First-principles data

hydrogen interstitial impurity at the Σ3 (111)[1-10] symmetric tilt grain boundary of CsCl-type NiAl, one impurity atom per 0.57 nm² by RPBE (remark: not checked against measurements) => segregation energy from an interstitial site in bulk NiAl (negative if bound) (most stable site) -0.60 eV